Simulation summary

LaZn2As2 [No. 164] was studied in PBEsol, where its elastic constant C33 equals 116.2 GPa, its elastic constant C44 equals 35.35 GPa, its Poisson's ratio (Hill average) equals 0.322, its longitudinal speed of sound in a polycrystal equals 4.244 km/s, its transverse speed of sound in a polycrystal equals 2.175 km/s and its elastic Debye temperature equals 261.4 K. Hf2AlGe4 [P-4m2] was studied in PBEsol, where its elastic constant C33 equals 149.6 GPa, its elastic constant C44 equals 72.04 GPa and its Poisson's ratio (Hill average) equals 0.261.